Computed values

1. Sc2TaNbO8 (Pnc2), biaxial ε_∥ = -1.2%, (001) plane: r²SCAN elastic strain energy 4.098 meV per atom, mean in-plane stress (negative in compression) -4.454 GPa
2. Ag12In3Bi (Im-3m), under uniaxial strain of -1.2% in the [001] direction: GGA-PBEsol elastic strain energy 0.308 meV per atom, uniaxial stress (tension positive) -0.278 GPa
3. InTe (Fm-3m), +2.4% strain along the [111] axis, no transverse cell relaxation: PET-OMAD-S (machine-learned potential) elastic strain energy 3.153 meV per atom, uniaxial stress (tension positive) 1.408 GPa
4. AgGe2Te3 (C2/c), biaxial ε_∥ = -2%, (010) plane: CHGNet 0.3.0 (machine-learned potential) elastic strain energy 1.888 meV per atom, mean in-plane stress (negative in compression) -0.615 GPa
5. CeNF (R-3m), [1-100]–[0001] shear strain: +3.6%: r²SCAN elastic strain energy 4.130 meV per atom, shearing stress 2.545 GPa
6. rhombohedral Sb2Te3 (R-3m), [1-100]–[0001] shear strain: +2.25%: SCAN+rVV10 elastic strain energy 1.183 meV per atom, shearing stress 0.480 GPa
7. Cd5Hg2Te7 (R3m), +3% biaxial strain in the (0001) plane, other dimensions held: r²SCAN elastic strain energy 16.52 meV per atom, mean in-plane stress (negative in compression) 2.457 GPa
8. Nb, [110]–[001] shear strain: +3.6%: EAM (force field) elastic strain energy 2.350 meV per atom, shearing stress 1.151 GPa
9. zircon-type ScVO4 (I41/amd), +3% biaxial strain in the (110) plane, other dimensions held: r²SCAN (remark: doubtful: two programs disagree under PBEsol) elastic strain energy 22.18 meV per atom
10. Sc5Ge3 (P63/mcm), +3% biaxial strain in the (0001) plane: HSE elastic strain energy 26.55 meV per atom, mean in-plane stress (negative in compression) 6.680 GPa
11. YSc6InN8 (C2/m), biaxial ε_∥ = +3%, (001) plane: SevenNet-0 (machine-learned potential) elastic strain energy 22.89 meV per atom, mean in-plane stress (negative in compression) 9.784 GPa
12. HfGeSi2O8 (P3), -0.8% biaxial strain in the (0001) plane: PET-OMAD-S (machine-learned potential) elastic strain energy 0.305 meV per atom, mean in-plane stress (negative in compression) -0.338 GPa